We ran r2SCAN+rVV10 on a gain peak (mostly the antisymmetric N-C stretch of CH3 bonded to N) in the infrared difference spectrum (after less before, reacting groups only, field normal to the surface, 20 cm-1 line width) of the step Si-H* + HfCp(NMe2)3 → Si-Hf(C5H5)(NMe2)2* + HNMe2 on Si(100)-(2×1)-H phase with all dimers doubly occupied as H–Si–Si–H (1.2 nm² cell) (remark: the product may have lower forms) and found that its harmonic wavenumber is 1178 cm-1.
When the band of the skeletal bend at CH bonded to two C and Hf (mixed with the skeletal bend at Hf bonded to five C, two N and O; bend of CH bonded to two C and Hf; the higher in wavenumber of 2 such; 2 modes per cell) at the reacting site before the step O-Hf(C5H5)(NMe2)2* → O-HfH(C5H5)(NMe2)* + MeN=CH2 (earlier: HfCp(NMe2)3 binds at O-H and loses NMe2 as HNMe2) on α-cristobalite SiO2(101) with 4.9 single silanols per nm² (1.6 nm² cell) is calculated with r2SCAN+rVV10 (remark: such values missed their lab check in r2SCAN+rVV10), the harmonic wavenumber (intensity-weighted mean) is 862 cm-1.
We ran rev-vdW-DF2 on the band of the bend of OH bonded to two Hf (the highest in wavenumber of 5 such; one mode per cell) at the reacting site after the step O-H* + HfCl4 → O-HfCl3* + HCl on hydroxylated monoclinic HfO2(-111) with terminal and bridging OH densities of 2.3 and 2.3 nm⁻² respectively (1.3 nm² cell) (remark: such values missed their lab check in r2SCAN+rVV10; the product may have lower forms) and found that its harmonic wavenumber is 1081 cm-1.
When a native C interstitial next to C on the Si site in 4H-carborundum (4H polytype, charge +1, Cs symmetry, local vibrational mode: the 6th highest of 7, mostly of atoms other than the defect's C and C, in a phonon gap) is calculated with r²SCAN (remark: its lab check passed, but had no case like this), the harmonic wavenumber is 712 cm-1.